First-principles data

Compound	Symmetry	System	Method	Remark	Result
6H-ZnS	P63mc	+3% uniaxial strain along [11-20]	Stillinger-Weber (force field)	-	total energy per atom referenced to zero strain 3.437 meV/atom; uniaxial stress σ (positive in tension) 2.108 GPa
TiRu2Si	Fm-3m	-0.5% uniaxial strain along [110]	LAK	-	total energy per atom referenced to zero strain 0.401 meV/atom; uniaxial stress σ (positive in tension) -1.801 GPa
Sr2Cu2ZrSe5	No. 12	+3% uniaxial strain along [010], other dimensions held	r²SCAN	-	total energy per atom referenced to zero strain 7.267 meV/atom; uniaxial stress σ (positive in tension) 3.313 GPa
rock-salt stannous selenide	No. 225	+2.25% biaxial strain in the (111) plane	PBEsol	-	total energy per atom referenced to zero strain 6.162 meV/atom; average in-plane normal stress (+ tensile, − compressive) 1.664 GPa
GaAl2P3	No. 156	+1.6% uniaxial strain along [0001], other dimensions held	MACE-MPA-0 (machine-learned potential)	-	total energy per atom referenced to zero strain 2.749 meV/atom; uniaxial stress σ (positive in tension) 2.627 GPa
RhCu2Al4	No. 65	+1% biaxial strain in the (001) plane	r²SCAN	doubtful	total energy per atom referenced to zero strain 2.337 meV/atom
rhombohedral barium bismuth oxide	-	-2% uniaxial strain along [0001]	CHGNet 0.3.0 (machine-learned potential)	-	total energy per atom referenced to zero strain 1.715 meV/atom; uniaxial stress σ (positive in tension) -1.588 GPa
TiSi (titanium monosilicide)	No. 65	+1% uniaxial strain along [001]	MACE-MPA-0 (machine-learned potential)	-	total energy per atom referenced to zero strain 0.510 meV/atom; uniaxial stress σ (positive in tension) 1.114 GPa
HfVO4	No. 12	+1.6% biaxial strain in the (001) plane	PET-OMat-S (machine-learned potential)	-	total energy per atom referenced to zero strain 5.945 meV/atom; average in-plane normal stress (+ tensile, − compressive) 4.310 GPa
BiAs2InSe2Te4	No. 6	-3% biaxial strain in the (001) plane	r2SCAN+rVV10	-	total energy per atom referenced to zero strain 13.56 meV/atom; average in-plane normal stress (+ tensile, − compressive) -2.541 GPa
RuAl2	No. 139	+1% uniaxial strain along [001]	r²SCAN	-	total energy per atom referenced to zero strain 0.948 meV/atom; uniaxial stress σ (positive in tension) 2.276 GPa
Pd	Fm-3m	-1.5% biaxial strain in the (111) plane	GFN1-xTB (tight binding)	-	total energy per atom referenced to zero strain 1.113 meV/atom; average in-plane normal stress (+ tensile, − compressive) -1.181 GPa
TiMnFePt	No. 47	+2.4% uniaxial strain along [001]	CHGNet 0.3.0 (machine-learned potential)	-	total energy per atom referenced to zero strain 2.024 meV/atom; uniaxial stress σ (positive in tension) 1.750 GPa
Cd5Zn2S6Se	No. 160	-3% uniaxial strain along [0001]	PBEsol	-	total energy per atom referenced to zero strain 5.495 meV/atom; uniaxial stress σ (positive in tension) -2.300 GPa
AlGa	R-3m	-1% biaxial strain in the (0001) plane	OFR2	doubtful: the k-mesh, or the interpolation on it, may be too coarse	total energy per atom referenced to zero strain 2.252 meV/atom; average in-plane normal stress (+ tensile, − compressive) -1.593 GPa
InGa3AlSb5	No. 8	+3% uniaxial strain along [1-100], other dimensions held	LDA	-	total energy per atom referenced to zero strain 7.516 meV/atom; uniaxial stress σ (positive in tension) 2.676 GPa